Calculated properties

Experiment gives unstrained HfO2 (amorphous) a band gap of 5.7 eV (electron energy loss spectroscopy). HSE06 gives ferroelectric orthorhombic HfO₂ (-3% biaxial strain in the (001) plane) a theoretical energy band gap of 6.01 eV.
r2SCAN+D3(BJ) predicts that TaS₂H (R3m) (remark: without LO-TO splitting) has a highest-frequency Γ mode without LO–TO splitting of 1471 cm-1.
PET-OMAD-S (machine-learned potential) gives Cs2KInBr4 (P2/m) a V/N of 40.1 Å3/atom.
SevenNet-l3i5+D3(BJ) (machine-learned potential) gives CsRb₃Se₂ (P4̄m2) a formation enthalpy of -1.10 eV/atom.
optB88-vdW predicts that Cd₂AsI (I4̄2d) (at 2 GPa) has a V/N of 33.2 Å3/atom.
GGA-PBEsol predicts that Sc2CO (R-3m) has a formation enthalpy of -1.86 eV/atom.
GGA-PBEsol predicts that MgCdZnS3 (P3m1) (-3.6% biaxial strain in the (0001) plane, other dimensions held) has a theoretical direct band gap of 1.780 eV.
B3LYP gives CTe2 (Pa-3) (at 1.5 GPa) a theoretical direct band gap of 2.014 eV.